With r2SCAN+SOC, we obtain for Ba₃Ga₂SnO₈ [P3̄m1, no. 164] a spin-splitting energy ΔE (VB) of 0.00 meV, a spin-splitting parameter α of the valence band of 0.00 eV Å, a conduction-band spin splitting of 0.00 meV and a spin-splitting coefficient αCB of 0.00 eV Å.